DFT results

At the rev-vdW-DF2 level, MoSeTe (No. 187) (P-6m2 site ordering, fraction of unlike pairs = 0%) shows a computed energy gap of 0.6 eV.
At the GW (G₀W₀@PBE) level, Al$_4$As$_3$P (No. 25) ((001) in-plane biaxial strain of +2.25%) shows a computed energy gap of 1.8 eV.